Calculated properties

Formula & Case & Method & Largest C-Pt-N angle [degrees] \\
\hline
gaseous Pt(CO)3(py)⁺ & doublet, cation of: tricarbonyl(pyridine)platinum & ωB97X-D3(BJ) & 158 \\